DFT results

formula  system  method  remark  separation between the attacked S and the departing S [Å]  S–Cl_mol distance at the attacked S [Å]  Cl(molecule)–H(transferred) distance [Å]  distance of the transferred hydrogen atom from the leaving sulfur atom [Å]
GeS2 in the amorphous state  reaction S-S + HCl → S-Cl + H-S of one molecule with one S-S bond, at one 2.06 Å bond picked for a low transition state, with the attacked S bonded to 1 S and 1 Ge, and the leaving S to 2 S at an angle of 107° to the bond, in the product  r2SCAN+rVV10  a learned potential made the glass  3.25  2.09  3.45  1.36